At the HSE06, on the structure from r2SCAN+U, of the electrons alone, at long wavelengths level, manganese orthotellurate (R-3) shows a birefringence magnitude of 0.011 and a refractive index of 1.940. According to r2SCANh, of the electrons alone, at long wavelengths, ilmenite-type ZnTiO3 (R-3) has a birefringence magnitude of 0.209 and a refractive index of 2.224. Measurements on CaNiSi2O6 (C2/c) find a refractive index of 1.7742 (clinopyroxene, at 589 nm, greatest principal value). According to HSE06, on the structure from r2SCAN+U, of the electrons alone, at long wavelengths, Ni-diopside (CaNiSi<sub>2</sub>O<sub>6</sub>) has a birefringence magnitude of 0.037 and a refractive index of 1.740. According to HSE06, of the electrons alone, at long wavelengths, wolframite-type scandium niobate (P2/c) has a birefringence magnitude of 0.114 and a refractive index of 2.139. According to r2SCANh, of the electrons alone, at long wavelengths, Zn<sub>3</sub>TeSe<sub>2</sub> (Cc) has a birefringence magnitude of 0.004 and a refractive index of 2.561. At the r2SCAN0, of the electrons alone, at long wavelengths level, double perovskite strontium aluminum tantalate (Fm-3m) shows a birefringence magnitude of 0.000 and a refractive index of 1.921. At the r2SCANh, of the electrons alone, at long wavelengths level, Ti<sub>2</sub>SnO<sub>6</sub> (P4<sub>2</sub>/mnm) shows a birefringence magnitude of 0.141 and a refractive index of 2.322. At the HSEsol, of the electrons alone, at long wavelengths level, Cd<sub>2</sub>ZnSe<sub>3</sub> (Imm2) shows a birefringence magnitude of 0.008 and a refractive index of 2.495.